First-principles data

compound & space group & system & theory & remark & result \\
\hline
La4N2Se3 & C2/c & As on Se's site, site 8f at 0.12 0.13 0.54 & HSE06 hybrid DFT & - & donor level (1+/0) above Ev 0.83 eV; donor level (1+/0) below Ec 1.55 eV; acceptor level (0/1-) above Ev 0.98 eV; acceptor level (0/1-) below Ec 1.41 eV \\
Ba2ScO3F & I4mm & Sc vacancy, in the growth that favours it most & r2SCAN with HSE06 band edges & - & formation energy for EF in the middle of the band gap 1.17 eV \\
beta-Ga2O3 & C2/m & F on O's site next to Ge on Ga's site & HSE06 hybrid DFT & - & metastable double donor level (2+/1+) above Ev 3.92 eV; metastable double donor level (2+/1+) below Ec 0.26 eV; metastable donor level (1+/0) above Ev 3.44 eV; metastable donor level (1+/0) below Ec 0.74 eV \\
(100) orthorhombic Au6ScY surface & Pmm2, no. 25 & top layer YAu3, then ScAu3 & r2SCAN meta-GGA & - & work function 4.01 eV \\
(10-1) monoclinic ScBi3Se6 surface & P2_1/m, no. 11 & top layer Bi (out of BiSe), then Se (out of BiSe) and Se, from the bulk band edges & HSE06 hybrid DFT & - & ionization potential (IP) 4.74 eV \\
(110) cubic NiSc surface & Pm-3m, no. 221 & top layer NiSc, then NiSc & r2SCAN meta-GGA & - & tensile surface stress τ averaged over in-plane directions 1.7 N/m \\
calcium titanate-type magnesium aluminate & - & Al-on-Mg antisite defect & r2SCAN with HSE06 band edges & - & number of unpaired electrons (q = +1) 0.00; number of unpaired electrons (q = 0) 1; number of unpaired electrons (q = -1) 0.00 \\
orthorhombic RuTaSi & Ima2, no. 46 & neutral Si vacancy defect, Wyck. 4b, frac. coords. 0.25 0.03 0.58, Si-rich environment & r2SCAN meta-GGA & - & formation energy E_f 2.19 eV \\
Bi2Ge3Te6 & R3m & - & r2SCAN+rVV10 & - & density of states at the Fermi level with spin-orbit coupling 0.09 per eV per atom \\
monoclinic Zn2Li3SbO6 & C2/m, no. 12 & O vacancy defect, 4i Wyckoff site with reduced coordinates (0.26, 0, 0.73) & HSE06 hybrid DFT & further charges may be stable & transition level (2+/0) above Ev 2.30 eV; transition level (2+/0) below Ec 2.25 eV \\
Ca3Al2As4 & C2/c & Al on As's site, site 8f at 0.11 0.33 0.48 & DD-RSH-CAM & - & double donor level (2+/1+) above Ev 0.21 eV; double donor level (2+/1+) below Ec 1.66 eV; donor level (1+/0) above Ev 0.56 eV; donor level (1+/0) below Ec 1.31 eV; acceptor level (0/1-) above Ev 0.65 eV; acceptor level (0/1-) below Ec 1.21 eV \\
NixMg1−xTa2O6 (x = 0.667) & P4_2/mnm, no. 136 & random solid solution & r2SCAN+U & - & mean nearest-neighbour Ni–O distance 2.09 angstrom; mean nearest-neighbour Mg–O distance 2.09 angstrom \\
rhombohedral BaSnF6 (barium hexafluorostannate) & R-3, no. 148 & K replacing Ba & r2SCAN with HSE06 band edges & further charges may be stable & number of unpaired electrons (q = 0) 1; number of unpaired electrons (q = -1) 0.00 \\
(001) tetragonal ordered ZnSn0.5Si0.5As2 surface & I-4, no. 82 & top layer a half-occupied layer of As, then ZnSn, from the bulk band edges & r2SCAN meta-GGA & - & ionization potential (IP) 5.12 eV \\
triclinic NaPrSe2O8 & P-1, no. 2 & Cl replacing O, 2i Wyckoff site with reduced coordinates (0.27, 0.8, 0.98) & r2SCAN with HSE06 band edges & further charges may be stable; 4f levels left out & acceptor level (0/1-) above Ev 2.96 eV; acceptor level (0/1-) below Ec 2.82 eV \\
monoclinic Cu2SiTe3 & Cc, no. 9 & Cu-on-Si antisite defect, growth conditions giving the lowest defect formation energy & r2SCAN+rVV10 with HSE06 band edges & further charges may be stable & formation energy E_f of the defect with charge -2 for a Fermi level at the top of the valence band 1.40 eV; formation energy E_f of the defect with charge -3 for a Fermi level at the top of the valence band 2.12 eV \\
(111) orthorhombic TiCa2O4 surface & Fddd, no. 70 & top layer Ca, then O, from the bulk band edges & r2SCAN meta-GGA & - & ionization potential (IP) 4.55 eV \\
(105) tetragonal Al2InAg3Se6 surface & I-4, no. 82 & top layer AlSe, then Se, from the bulk band edges & r2SCAN+rVV10 & - & EA 4.70 eV \\
zircon-type hafnium silicate & - & oxygen–silicon divacancy & PBE0 & the host may rearrange around v_O–v_Si(-4); v_O–v_Si(-4) may not be converged; v_O–v_Si can rearrange into a lower defect & transition level (3-/4-) above Ev 7.28 eV \\
BiSc(BO3)2 & R-3 & interstitial O, in the growth that favours it most & r2SCAN with HSE06 band edges & further charges may be stable & formation energy E_f of the defect with charge +1 for a Fermi level at the top of the valence band 2.45 eV; formation energy E_f of the defect with charge 0 for a Fermi level at the top of the valence band 3.08 eV; formation energy E_f of the defect with charge -1 for a Fermi level at the top of the valence band 4.63 eV; formation energy E_f of the defect with charge -2 for a Fermi level at the top of the valence band 5.74 eV \\
MgCuAs & P4/nmm & C on As's site, in the growth that favours it most & r2SCAN with HSE06 band edges & - & formation energy for EF in the middle of the band gap 3.33 eV \\
K5AuP2 & P63/mmc & interstitial K & r2SCAN+rVV10 with HSE06 band edges & - & donor level (1+/0) above Ev 1.19 eV; donor level (1+/0) below Ec 0.04 eV \\
AlP1−xNx (x = 0.077) & F-43m, no. 216 & random solid solution & r2SCAN meta-GGA & - & average volume per atom 19.5 Å3/atom \\
orthorhombic Sc2TeS2 & Immm, no. 71 & Sc vacancy defect & r2SCAN+rVV10 with HSE06 band edges & further charges may be stable & number of unpaired electrons (q = +1) 0.00; number of unpaired electrons (q = -2) 1; number of unpaired electrons (q = -3) 0.00 \\